LuCu4In (space group F-43m) (+3.6% biaxial strain in the (001) plane) was studied in r²SCAN, where its density equals 9.676 g/cm³, its mean distance to the nearest neighbour equals 2.636 Å, its shortest distance from Lu to its first shell of neighbours equals 2.924 Å, its longest distance from Lu to its first shell of neighbours equals 3.121 Å and its strain normal to the (001) plane equals -3.015 %.
Within r²SCAN, Bi4Ga5InNP (space group Pmm2, No. 25) is found to have a density of 7.055 g/cm³, a mean distance to the nearest neighbour of 2.376 Å, a lattice constant a of 4.207 Å, a lattice constant b of 12.63 Å, a lattice constant c of 5.953 Å and a mean distance from the Bi site to its 4 nearest neighbours of 2.761 Å.
Within r²SCAN, CdMgSeTe2Zn (space group C2, No. 5) is found to have a density of 4.943 g/cm³, a mean distance to the nearest neighbour of 2.622 Å, a lattice constant a of 6.264 Å, a lattice constant b of 18.44 Å, a lattice constant c of 6.239 Å and a β of the conventional cell of 90.21 °.
Within r²SCAN, Ag2GeS2Te2Zn (space group Fmm2, No. 42) is found to have a density of 5.412 g/cm³, a mean distance to the nearest neighbour of 2.442 Å, a lattice constant a of 7.915 Å, a lattice constant b of 8.431 Å, a lattice constant c of 12.38 Å and a mean distance from the Ge site to its 4 nearest neighbours of 2.440 Å.
Within GGA-PBEsol, CN3Nb3Ta (space group P3m1, No. 156) is found to have a density of 8.176 g/cm³, a mean distance to the nearest neighbour of 1.993 Å, a lattice constant a of 3.177 Å, a lattice constant c of 11.94 Å and a mean distance from the Nb site to its 4 nearest neighbours of 2.063 Å.
potassium auride (KAu) (space group Cmcm, No. 63) was studied in r²SCAN, where its density equals 6.069 g/cm³, its mean distance to the nearest neighbour equals 3.136 Å, its lattice constant a equals 4.557 Å, its lattice constant b equals 11.92 Å, its lattice constant c equals 4.757 Å and its mean distance from the K site to its 7 nearest neighbours equals 3.407 Å.
HfSe2Te2Zr (space group P2/m, No. 10) was studied in rVV10, where its density equals 6.545 g/cm³, its mean distance to the nearest neighbour equals 2.781 Å, its lattice constant a equals 6.583 Å, its lattice constant b equals 3.903 Å, its lattice constant c equals 6.751 Å and its β of the conventional cell equals 92.84 °.
AlNaS4Sn (space group I-4, No. 82) was studied in HSE, where its density equals 2.688 g/cm³, its mean distance to the nearest neighbour equals 2.353 Å, its lattice constant a equals 6.291 Å, its lattice constant c equals 9.271 Å and its mean distance from the Na site to its 4 nearest neighbours equals 2.795 Å.